First-principles data

1. Mn2Fe2Co in R-3m: MEAM (force field) (remark: without LO-TO splitting) ω_max(Γ) 286 cm-1
2. MgPb2SSe2 in P3m1: PET-OMat-S (machine-learned potential) (remark: without LO-TO splitting) ω_max(Γ) 230 cm-1
3. ZrCrGe in P-62m: PET-OMat-S (machine-learned potential) (remark: without LO-TO splitting) ω_max(Γ) 285 cm-1
4. Hf2ZrTaS8 in C2/m: rVV10 (remark: without LO-TO splitting) ω_max(Γ) 334 cm-1